{"formula": "NaSr3MoO6", "sg": "C2/c", "xc": "r2SCAN+U", "field gradient Vzz (Na) [×10²¹ V/m²]": -1.62, "field gradient's asymmetry (Na)": 0.31, "quadrupole coupling size (Na) [MHz]": 4.08, "highest NQR line (Na) [MHz]": 2.07, "field gradient Vzz (Mo) [×10²¹ V/m²]": 7.46, "field gradient's asymmetry (Mo)": 0.09}
{"formula": "La5Ru", "sg": "C2/m", "case": "99Ru Mössbauer resonance", "xc": "DFT (r2SCAN)", "field gradient Vzz (Ru) [×10²¹ V/m²]": -17.6, "field gradient's asymmetry (Ru)": 0.18}
{"formula": "La2Y6Mg", "sg": "Pnnm", "xc": "DFT (r2SCAN)", "field gradient Vzz (La) [×10²¹ V/m²]": -4.75, "field gradient's asymmetry (La)": 0.59, "quadrupole coupling size (La) [MHz]": 23.7, "highest NQR line (La) [MHz]": 4.89, "field gradient Vzz (Mg) [×10²¹ V/m²]": -0.40, "field gradient's asymmetry (Mg)": 0.03}
{"formula": "La2Pd4Au2Ge", "sg": "I4/mmm", "xc": "DFT (r2SCAN)", "field gradient Vzz (Au) [×10²¹ V/m²]": -22.9, "field gradient's asymmetry (Au)": 0.00, "quadrupole coupling size (Au) [MHz]": 303, "highest NQR line (Au) [MHz]": 151}
{"formula": "CaIrGe2", "sg": "Cmcm", "xc": "DFT (r2SCAN)", "field gradient Vzz (Ir) [×10²¹ V/m²]": -10.5, "field gradient's asymmetry (Ir)": 0.52}
{"formula": "Zr5Co2Au2", "sg": "Cmce", "xc": "DFT (r2SCAN)", "field gradient Vzz (Au) [×10²¹ V/m²]": -22.1, "field gradient's asymmetry (Au)": 0.29}
{"formula": "La6RuIrPt2", "sg": "R3", "xc": "DFT (r2SCAN)", "field gradient Vzz (Ir) [×10²¹ V/m²]": -4.24, "field gradient's asymmetry (Ir)": 0.00}
{"formula": "VFe2Pt", "sg": "P4/mmm", "xc": "DFT (r2SCAN)", "field gradient Vzz (Pt) [×10²¹ V/m²]": -6.91, "field gradient's asymmetry (Pt)": 0.00}
{"formula": "Hf6PtIn2", "sg": "P-62m", "xc": "DFT (r2SCAN)", "field gradient Vzz (Pt) [×10²¹ V/m²]": 47.4, "field gradient's asymmetry (Pt)": 0.00}
{"formula": "WFeRhIr", "sg": "I-4m2", "xc": "DFT (r2SCAN)", "field gradient Vzz (W) [×10²¹ V/m²]": -1.69}
{"formula": "K4OsO4", "sg": "C2/m", "xc": "DFT (r2SCAN)", "field gradient Vzz (Os) [×10²¹ V/m²]": 31.3, "field gradient's asymmetry (Os)": 0.04, "quadrupole coupling size (Os) [MHz]": 650, "highest NQR line (Os) [MHz]": 325, "field gradient's asymmetry (O)": 0.15}
{"formula": "MnCu6Au2", "sg": "C2/m", "xc": "DFT (r2SCAN)", "field gradient Vzz (Au) [×10²¹ V/m²]": 5.62, "field gradient's asymmetry (Au)": 0.74}
{"formula": "Mg3Au", "sg": "P-3c1", "xc": "DFT (r2SCAN)", "field gradient Vzz (Au) [×10²¹ V/m²]": -6.90, "field gradient's asymmetry (Au)": 0.50, "quadrupole coupling size (Au) [MHz]": 91.3, "highest NQR line (Au) [MHz]": 47.5}
{"formula": "CrPt2Cu", "sg": "I4/mmm", "xc": "DFT (r2SCAN)", "field gradient Vzz (Cr) [×10²¹ V/m²]": 1.17, "field gradient Vzz (Pt) [×10²¹ V/m²]": 11.6, "field gradient's asymmetry (Pt)": 0.10}
{"formula": "AuBiAs", "sg": "P3m1", "xc": "DFT (r2SCAN)", "field gradient Vzz (Au) [×10²¹ V/m²]": 8.24, "field gradient's asymmetry (Au)": 0.00, "quadrupole coupling size (Au) [MHz]": 109, "highest NQR line (Au) [MHz]": 54.5}
{"formula": "BaMgHgF6", "sg": "Imma", "xc": "DFT (r2SCAN)", "field gradient Vzz (Hg) [×10²¹ V/m²]": -10.1, "field gradient's asymmetry (Hg)": 0.53, "quadrupole coupling size (Hg) [MHz]": 94.9, "highest NQR line (Hg) [MHz]": 49.6}
{"formula": "MoPt6Ag", "sg": "P4/mmm", "xc": "DFT (r2SCAN)", "field gradient Vzz (Mo) [×10²¹ V/m²]": 1.29, "quadrupole coupling size (Mo) [MHz]": 0.685, "highest NQR line (Mo) [MHz]": 0.205}
{"formula": "LaScAu", "sg": "P4/nmm", "xc": "DFT (r2SCAN)", "field gradient Vzz (La) [×10²¹ V/m²]": 0.26, "quadrupole coupling size (La) [MHz]": 1.29, "highest NQR line (La) [MHz]": 0.277}
{"formula": "ordered Hg0.25Zn0.75S", "sg": "Pmn2_1", "xc": "DFT (r2SCAN)", "field gradient Vzz (Hg) [×10²¹ V/m²]": -2.23, "field gradient's asymmetry (Hg)": 0.08, "quadrupole coupling size (Hg) [MHz]": 20.9, "highest NQR line (Hg) [MHz]": 10.5}
{"formula": "Y2RuPt3Si4", "sg": "P-4m2", "xc": "DFT (r2SCAN)", "field gradient Vzz (Ru) [×10²¹ V/m²]": -2.74, "quadrupole coupling size (Ru) [MHz]": 30.5, "highest NQR line (Ru) [MHz]": 9.14}
{"formula": "Hf2Pd5Pt", "sg": "Pbam", "xc": "DFT (r2SCAN)", "field gradient Vzz (Hf) [×10²¹ V/m²]": 2.03, "field gradient's asymmetry (Hf)": 0.19, "quadrupole coupling size (Hf) [MHz]": 165, "highest NQR line (Hf) [MHz]": 35.2, "field gradient Vzz (Pt) [×10²¹ V/m²]": -16.5, "field gradient's asymmetry (Pt)": 0.13}
{"formula": "TaNbPt", "sg": "Fmm2", "xc": "DFT (r2SCAN)", "field gradient Vzz (Ta) [×10²¹ V/m²]": -4.22}
{"formula": "Rb3CuHg2Cl9", "sg": "C2/m", "xc": "r2SCAN+U+rVV10", "field gradient Vzz (Hg) [×10²¹ V/m²]": -16.2, "field gradient's asymmetry (Hg)": 0.19}
{"formula": "NiPt3B", "sg": "R-3m", "xc": "DFT (r2SCAN)", "field gradient Vzz (Pt) [×10²¹ V/m²]": -10.5, "field gradient's asymmetry (Pt)": 0.10}
{"formula": "Pr4Bi3", "sg": "I-43d", "xc": "r2SCAN+rVV10", "field gradient Vzz (Bi) [×10²¹ V/m²]": 17.1, "field gradient's asymmetry (Bi)": 0.00, "quadrupole coupling size (Bi) [MHz]": 175, "highest NQR line (Bi) [MHz]": 29.1}
{"formula": "HfRhIrCu", "sg": "Pmmm", "xc": "DFT (r2SCAN)", "field gradient Vzz (Hf) [×10²¹ V/m²]": 6.92, "quadrupole coupling size (Hf) [MHz]": 564, "highest NQR line (Hf) [MHz]": 115}
{"formula": "CaYPt2Ga2", "sg": "P-3m1", "xc": "DFT (r2SCAN)", "field gradient Vzz (Pt) [×10²¹ V/m²]": 31.0, "field gradient's asymmetry (Pt)": 0.00}
{"formula": "Ti4AuSi4", "sg": "C2/m", "xc": "DFT (r2SCAN)", "field gradient Vzz (Au) [×10²¹ V/m²]": 5.82, "field gradient's asymmetry (Au)": 0.90, "quadrupole coupling size (Au) [MHz]": 76.9, "highest NQR line (Au) [MHz]": 43.3}
{"formula": "PrIr3B2", "sg": "P6/mmm", "xc": "DFT (r2SCAN)", "field gradient Vzz (Ir) [×10²¹ V/m²]": 11.1, "field gradient's asymmetry (Ir)": 0.41, "quadrupole coupling size (Ir) [MHz]": 218, "highest NQR line (Ir) [MHz]": 112, "field gradient Vzz (B) [×10²¹ V/m²]": -0.13}
{"formula": "CrCoPt2", "sg": "P4/mmm", "xc": "DFT (r2SCAN)", "field gradient Vzz (Cr) [×10²¹ V/m²]": -0.28, "quadrupole coupling size (Cr) [MHz]": 1.01, "highest NQR line (Cr) [MHz]": 0.504}
{"formula": "NdAu2Si2", "sg": "I4/mmm", "xc": "DFT (r2SCAN)", "field gradient Vzz (Au) [×10²¹ V/m²]": -11.9, "field gradient's asymmetry (Au)": 0.00, "quadrupole coupling size (Au) [MHz]": 158, "highest NQR line (Au) [MHz]": 79.0, "field gradient Vzz (Si) [×10²¹ V/m²]": 0.51}
{"formula": "Mg2AuInSe4", "sg": "I-42m", "xc": "r2SCAN+rVV10", "field gradient Vzz (Au) [×10²¹ V/m²]": 2.68, "field gradient's asymmetry (Au)": 0.00}